Relaxed structures from a DFT study of the aqueous cleavage of the Si-Si bond of SiH-Si at a corner of a ten-atom cage cut from silicon and capped with H, as on a (111) face (a cluster model of silicon) by F⁻ with NH4⁺; 3 further explicit waters, its parts already together

They can include metastable forms and fragments. Learned potentials proposed many of the starting structures.

The reactants' complex (1 F, 26 H, 1 N, 3 O and 10 Si atoms, singlet), relaxed in B3LYP-D4 in a continuum of water:
41
pbc="F F F"
Si -0.208 -3.714 0.986
Si -0.082 -3.995 -1.343
Si 2.04 -3.346 -2.108
Si 2.436 -1.101 -1.55
Si 2.328 -0.879 0.784
Si 0.182 -1.465 1.534
Si -1.454 -0.138 0.499
Si -1.334 -0.397 -1.829
Si -1.699 -2.648 -2.382
Si 0.802 0.267 -2.536
F -1.194 4.37 0.825
N 1.107 3.145 0.897
O 0.557 2.024 3.466
O -1.87 3.241 3.061
O -2.157 3.576 -1.467
H -1.555 -4.128 1.468
H 0.803 -4.581 1.653
H -0.323 -5.427 -1.688
H 3.089 -4.206 -1.491
H 2.114 -3.524 -3.585
H 3.789 -0.694 -2.032
H 2.65 0.519 1.181
H 3.333 -1.775 1.42
H 0.107 -1.279 3.014
H -2.8 -0.547 0.989
H -1.255 1.291 0.851
H -2.37 0.456 -2.482
H -1.626 -2.827 -3.859
H -3.061 -3.057 -1.94
H 0.904 0.194 -4.02
H 1.038 1.682 -2.13
H 1.07 2.605 1.788
H 1.205 2.502 0.106
H 0.194 3.694 0.81
H 1.911 3.779 0.911
H -0.364 2.381 3.394
H 0.452 1.072 3.614
H -1.675 3.68 2.184
H -2.581 2.609 2.876
H -1.819 3.857 -0.574
H -2.686 2.783 -1.296

The products' complex (1 F, 26 H, 1 N, 3 O and 10 Si atoms, singlet), relaxed in B3LYP-D4 in a continuum of water:
41
pbc="F F F"
Si 1.947 1.439 -0.621
Si 1.613 0.331 1.419
Si 0.466 1.669 2.973
Si -1.273 3.036 2.182
Si -0.864 3.854 0.023
Si -0.094 2.219 -1.47
Si -1.683 0.507 -1.764
Si -1.503 -1.254 -0.204
Si 0.484 -1.676 0.987
Si -1.394 4.887 3.62
F -1.868 -0.047 1.091
N 1.367 -2.343 -2.771
O -1.049 -2.512 -1.492
O -0.268 -4.971 -0.701
O 2.198 -4.9 -1.881
H 2.577 0.487 -1.584
H 2.89 2.584 -0.462
H 2.955 0.043 2.016
H -0.066 0.806 4.066
H 1.463 2.582 3.609
H -2.579 2.329 2.223
H 0.165 4.929 0.139
H -2.105 4.495 -0.499
H 0.164 2.897 -2.778
H -1.56 0.048 -3.182
H -3.02 1.169 -1.663
H -2.753 -1.991 0.144
H 0.166 -2.306 2.305
H 1.445 -2.594 0.307
H -1.633 4.474 5.031
H -0.111 5.64 3.578
H 0.406 -2.332 -2.323
H 1.923 -1.55 -2.435
H -0.617 -4.082 -0.987
H 1.83 -3.242 -2.505
H 1.333 -5.015 -1.409
H 1.283 -2.281 -3.79
H -1.737 -2.633 -2.165
H -2.485 5.822 3.228
H -0.882 -5.62 -1.075
H 2.869 -4.899 -1.182

An intermediate (1 F, 26 H, 1 N, 3 O and 10 Si atoms, singlet), relaxed in B3LYP-D4 in a continuum of water:
41
pbc="F F F"
Si 2.145 -2.439 -2.268
Si 1.986 -1.516 -0.12
Si 2.807 0.684 -0.115
Si 1.561 2.029 -1.578
Si 1.881 1.115 -3.712
Si 1.007 -1.064 -3.788
Si -1.298 -1.146 -3.333
Si -1.892 -1.382 -1.067
Si -0.248 -1.558 0.61
Si -0.705 2.051 -0.882
F -2.67 -2.861 -1.019
N -2.864 0.229 3.186
O 0.733 1.354 3.704
O -0.672 -0.826 4.607
O -1.399 2.485 2.338
H 3.577 -2.556 -2.664
H 1.565 -3.813 -2.279
H 2.779 -2.348 0.834
H 2.713 1.193 1.288
H 4.261 0.646 -0.452
H 2.209 3.381 -1.568
H 3.308 1.044 -4.156
H 1.162 1.93 -4.736
H 1.193 -1.621 -5.163
H -1.851 -2.334 -4.052
H -1.982 0.05 -3.898
H -2.977 -0.447 -0.668
H -0.483 -2.841 1.336
H -0.46 -0.461 1.587
H -0.827 0.534 -1.135
H -1.309 2.466 -2.216
H -2.441 1.119 2.832
H -3.171 -0.345 2.394
H -3.671 0.436 3.783
H -2.129 -0.281 3.734
H 1.424 1.165 3.05
H 0.022 1.813 3.195
H -0.071 -0.105 4.288
H -0.318 -1.64 4.217
H -1.229 2.465 1.348
H -1.667 3.396 2.537
